DFT-LDA predicts that Mg5S4Se in I4/mmm has an elastic constant C13 of 41.48 GPa, an elastic constant C33 of 158.3 GPa, an elastic constant C44 of 53.92 GPa, a VRH Poisson's ratio of 0.219, a longitudinal wave velocity of the polycrystalline aggregate of 7.029 km s⁻¹ and a transverse acoustic velocity v_T in polycrystalline form of 4.218 km s⁻¹.

r2SCAN meta-GGA predicts that melilite-type La2Si3N4O3 has an elastic constant C13 of 96.71 GPa, an elastic constant C33 of 253.3 GPa, an elastic constant C44 of 80.37 GPa, a VRH Poisson's ratio of 0.269, a longitudinal wave velocity of the polycrystalline aggregate of 7.532 km s⁻¹ and a transverse acoustic velocity v_T in polycrystalline form of 4.236 km s⁻¹.

DFT (PBEsol) gives Mg2HgSeTe2 in P3m1 an elastic constant C13 of 26.98 GPa, an elastic constant C33 of 62.31 GPa, an elastic constant C44 of 10.58 GPa, a VRH Poisson's ratio of 0.355, a longitudinal wave velocity of the polycrystalline aggregate of 3.347 km s⁻¹ and a transverse acoustic velocity v_T in polycrystalline form of 1.587 km s⁻¹.

RPBE predicts that TiInN2 in P4/mmm has an elastic constant C13 of 128.9 GPa, an elastic constant C33 of 224.9 GPa, an elastic constant C44 of 88.10 GPa, a VRH Poisson's ratio of 0.283, a longitudinal wave velocity of the polycrystalline aggregate of 6.707 km s⁻¹ and a transverse acoustic velocity v_T in polycrystalline form of 3.689 km s⁻¹.

DFT-LDA gives Pb2AlNbO6 in P4/mmm an elastic constant C13 of 125.6 GPa, an elastic constant C33 of 320.5 GPa, an elastic constant C44 of 109.9 GPa, a VRH Poisson's ratio of 0.264, a longitudinal wave velocity of the polycrystalline aggregate of 6.279 km s⁻¹ and a transverse acoustic velocity v_T in polycrystalline form of 3.553 km s⁻¹.

r2SCAN meta-GGA gives CsCd4P3 in R-3m an elastic constant C13 of 22.05 GPa, an elastic constant C33 of 66.87 GPa, an elastic constant C44 of 20.45 GPa, a VRH Poisson's ratio of 0.269, a longitudinal wave velocity of the polycrystalline aggregate of 3.789 km s⁻¹ and a transverse acoustic velocity v_T in polycrystalline form of 2.129 km s⁻¹.

DFT (PBE) gives Ca3PbF8 in P4/mmm an elastic constant C13 of 43.39 GPa, an elastic constant C33 of 145.3 GPa, an elastic constant C44 of 24.97 GPa, a VRH Poisson's ratio of 0.309, a longitudinal wave velocity of the polycrystalline aggregate of 5.128 km s⁻¹ and a transverse acoustic velocity v_T in polycrystalline form of 2.695 km s⁻¹.

DFT (PBE) predicts that NaLiTa2O6 in R3 has an elastic constant C13 of 62.58 GPa, an elastic constant C33 of 220.9 GPa, an elastic constant C44 of 64.53 GPa, a VRH Poisson's ratio of 0.225, a longitudinal wave velocity of the polycrystalline aggregate of 5.399 km s⁻¹ and a transverse acoustic velocity v_T in polycrystalline form of 3.215 km s⁻¹.

DFT (PBE) predicts that AsAlO3 in R3m has an elastic constant C13 of 23.34 GPa, an elastic constant C33 of 165.2 GPa, an elastic constant C44 of 25.07 GPa, a VRH Poisson's ratio of 0.313, a longitudinal wave velocity of the polycrystalline aggregate of 6.140 km s⁻¹ and a transverse acoustic velocity v_T in polycrystalline form of 3.205 km s⁻¹.

DFT (PBE) predicts that RhNiAl2 in P4/mmm has an elastic constant C13 of 149.3 GPa, an elastic constant C33 of 225.7 GPa, an elastic constant C44 of 112.5 GPa, a VRH Poisson's ratio of 0.307, a longitudinal wave velocity of the polycrystalline aggregate of 6.339 km s⁻¹ and a transverse acoustic velocity v_T in polycrystalline form of 3.348 km s⁻¹.

GFN1-xTB (tight binding) gives GeSi4C5 in P3m1 an elastic constant C13 of 80.67 GPa, an elastic constant C33 of 436.0 GPa and an elastic constant C44 of 111.2 GPa.

DFT (PBEsol) gives Al2CS in P3m1 an elastic constant C13 of 32.69 GPa, an elastic constant C33 of 170.8 GPa, an elastic constant C44 of 39.00 GPa, a VRH Poisson's ratio of 0.246, a longitudinal wave velocity of the polycrystalline aggregate of 8.146 km s⁻¹ and a transverse acoustic velocity v_T in polycrystalline form of 4.729 km s⁻¹.

DFT (PBEsol) gives InGa4P5 in I-4 an elastic constant C13 of 58.43 GPa, an elastic constant C33 of 125.1 GPa, an elastic constant C44 of 61.53 GPa, a VRH Poisson's ratio of 0.251, an empirically estimated Vickers hardness of 7.239 GPa and a longitudinal wave velocity of the polycrystalline aggregate of 5.775 km s⁻¹.

PBE+D3(BJ) predicts that In3GaS4 in P3m1 has an elastic constant C13 of 12.58 GPa, an elastic constant C33 of 36.70 GPa, an elastic constant C44 of 11.34 GPa and a VRH Poisson's ratio of 0.254.

DFT (PBEsol) predicts that chalcopyrite MgSiP2 in I-42d has an elastic constant C13 of 65.12 GPa, an elastic constant C33 of 78.14 GPa, an elastic constant C44 of 49.62 GPa, a VRH Poisson's ratio of 0.315, a longitudinal wave velocity of the polycrystalline aggregate of 7.164 km s⁻¹ and a transverse acoustic velocity v_T in polycrystalline form of 3.723 km s⁻¹.

RPBE predicts that L10 PtZn has an elastic constant C13 of 135.7 GPa, an elastic constant C33 of 195.3 GPa, an elastic constant C44 of 72.82 GPa, a VRH Poisson's ratio of 0.333, a longitudinal wave velocity of the polycrystalline aggregate of 4.084 km s⁻¹ and a transverse acoustic velocity v_T in polycrystalline form of 2.044 km s⁻¹.

DFT (PBE) predicts that GaBP2 in P3m1 has an elastic constant C13 of 35.20 GPa, an elastic constant C33 of 291.5 GPa, an elastic constant C44 of 65.51 GPa, a VRH Poisson's ratio of 0.195, an empirically estimated Vickers hardness of 11.89 GPa and a longitudinal wave velocity of the polycrystalline aggregate of 7.506 km s⁻¹.

GFN1-xTB (tight binding) predicts that SnSi4C5 in I-4m2 has an elastic constant C13 of 134.3 GPa, an elastic constant C33 of 298.3 GPa and an elastic constant C44 of 142.0 GPa.

DFT (PBEsol) gives Na2SnMoO6 in R-3 an elastic constant C13 of 88.21 GPa, an elastic constant C33 of 221.6 GPa and an elastic constant C44 of 24.00 GPa.

DFT (PBEsol) gives TiNbRu2 in P4/mmm an elastic constant C13 of 194.8 GPa, an elastic constant C33 of 341.0 GPa and an elastic constant C44 of 92.02 GPa.

DFT (PBE) predicts that BiInN2 in P4/mmm has an elastic constant C13 of 83.18 GPa, an elastic constant C33 of 236.9 GPa, an elastic constant C44 of 73.03 GPa, a VRH Poisson's ratio of 0.271, a longitudinal wave velocity of the polycrystalline aggregate of 4.884 km s⁻¹ and a transverse acoustic velocity v_T in polycrystalline form of 2.736 km s⁻¹.

DFT (PBE) gives SnSi2C3 in P3m1 an elastic constant C13 of 59.42 GPa, an elastic constant C33 of 431.6 GPa and an elastic constant C44 of 110.4 GPa.

DFT (PBE) gives Ga3As2Sb in P3m1 (remark: doubtful) an elastic constant C13 of 26.40 GPa, an elastic constant C33 of 115.8 GPa and an elastic constant C44 of 31.24 GPa.

PBE+D3(BJ) predicts that Al2SeS in R3m has an elastic constant C13 of 10.12 GPa, an elastic constant C33 of 36.15 GPa and an elastic constant C44 of 8.85 GPa.

PBE+D3(BJ) gives MgHgI4 in P-4m2 an elastic constant C13 of 9.81 GPa, an elastic constant C33 of 14.92 GPa, an elastic constant C44 of 6.56 GPa and a VRH Poisson's ratio of 0.322.

r2SCAN meta-GGA predicts that YScN2 in P4/mmm has an elastic constant C13 of 94.99 GPa, an elastic constant C33 of 372.2 GPa, an elastic constant C44 of 148.1 GPa, a VRH Poisson's ratio of 0.195, a longitudinal wave velocity of the polycrystalline aggregate of 8.590 km s⁻¹ and a transverse acoustic velocity v_T in polycrystalline form of 5.288 km s⁻¹.

PBEsol+D3(BJ) gives WMoTe4 in P-6m2 an elastic constant C13 of 25.93 GPa, an elastic constant C33 of 107.4 GPa, an elastic constant C44 of 47.72 GPa and a VRH Poisson's ratio of 0.172.

PBE+D3(BJ) predicts that GeSe2 in P-3m1 has an elastic constant C13 of 24.01 GPa, an elastic constant C33 of 26.54 GPa, an elastic constant C44 of 10.07 GPa and a VRH Poisson's ratio of 0.295.

rev-vdW-DF2 predicts that K2Sn2PSb in P3m1 has an elastic constant C13 of 15.24 GPa, an elastic constant C33 of 34.77 GPa, an elastic constant C44 of 16.01 GPa, a VRH Poisson's ratio of 0.242, a longitudinal wave velocity of the polycrystalline aggregate of 3.428 km s⁻¹ and a transverse acoustic velocity v_T in polycrystalline form of 2.001 km s⁻¹.

DFT (PBE) gives Al2AsSb in R3m an elastic constant C13 of 28.68 GPa, an elastic constant C33 of 114.9 GPa and an elastic constant C44 of 29.36 GPa.

DFT (PBEsol) gives YSc2In2N5 in R-3m an elastic constant C13 of 99.49 GPa, an elastic constant C33 of 347.8 GPa, an elastic constant C44 of 86.15 GPa, a VRH Poisson's ratio of 0.264, a longitudinal wave velocity of the polycrystalline aggregate of 7.160 km s⁻¹ and a transverse acoustic velocity v_T in polycrystalline form of 4.057 km s⁻¹.

DFT (PBEsol) gives Mn6AuAlC2 in P4/mmm an elastic constant C13 of 101.3 GPa, an elastic constant C33 of 380.4 GPa, an elastic constant C44 of 87.29 GPa and a highest spin magnetic moment among all atomic sites of 2.614 Bohr magnetons.